We ran PBEsol+D3(BJ) on hexagonal In2GaAs3 (space group P6_3mc, hexagonal) and found that its volume is 25.6 Å³/atom.
When orthorhombic ScB2N3 (space group Cmc2_1, orthorhombic) is calculated with DFT-PBEsol, the calculated band gap is 0.69 eV.
We ran DFT-PBEsol on cubic ZrSn3C4 (space group P-43m, cubic) (+1% uniaxial strain along [001]) and found that its lowest optical phonon at the zone centre (negative if imaginary) is 125.1 cm⁻¹ and its mean electronic relative permittivity is 11.19.
When Sr2PdMgO4 (space group P4/mmm) is calculated with SevenNet-0 (machine-learned potential) (remark: without LO-TO splitting), the top optical phonon is 758 cm-1.
When hexagonal ordered Na0.5Li0.5Se (space group P6_3/mmc, hexagonal) is calculated with HSE06@PBE, the calculated band gap is 1.06 eV.
We ran DFT-PBE on orthorhombic InGaPSb (space group Pmm2, orthorhombic) and found that its energy of formation is -0.17 eV/atom.
When rock-salt CaS (space group Fm-3m) (+0.75% biaxial strain in the (001) plane) is calculated with optB88-vdW, the hole mass (harmonic mean over directions) is 0.506 m_e, the energy relative to the unstrained cell is 1.060 meV/atom and the mean in-plane stress, positive in tension is 1.098 GPa.
We ran GLLB-SC on tetragonal Zr2GeSiO8 (space group P-4m2, tetragonal) and found that its calculated band gap is 8.78 eV.
We ran DFT-PBEsol on monoclinic TaSbO5 (space group Pm, monoclinic) and found that its volume is 13.8 Å³/atom.
When trigonal zirconium disulfide (space group P-3m1, trigonal) (on the lattice of TiS2) is calculated with optB88-vdW, the density of states within about 0.2 eV of the Fermi level is 0.078 states/eV per atom.
When B2 CoGa (space group Pm-3m, cubic) (+3% biaxial strain in the (110) plane, other dimensions held) is calculated with DFT-PBE (remark: without LO-TO splitting), the top optical phonon is 214 cm-1.
When a sheet of WMoTe4 (-1% biaxial strain in its plane) is calculated with DFT-PBEsol (remark: without LO-TO splitting), the top optical phonon is 289 cm-1.